First-principles data

the reaction Ti(CH3CH(CH2)CH3)I3* → Ti(CH3C(CH2)CH3)I3* + H* on Al-terminated Al3Ti(110) / harmonic transition-state theory on optB88-vdW//rev-vdW-DF2 (remark: the same calculation in rev-vdW-DF2 missed its lab check on barriers; further bonds break past the saddle) / log10 of the forward rate constant in s⁻¹ at 200 °C 2.4 / log10 of the forward rate constant in s⁻¹ at 300 °C 4.4 / log10 of the forward rate constant in s⁻¹ at 400 °C 5.7 / log10 of the site-normalized backward rate constant in s⁻¹ at unit coverages, 300 °C 7.5
gaseous Ta(NtBu)(NH2), name: amido(tert-butylimido)tantalum / ωB97M-V//ωB97X-D3(BJ) / electronic energy difference (triplet minus singlet) 0.45 eV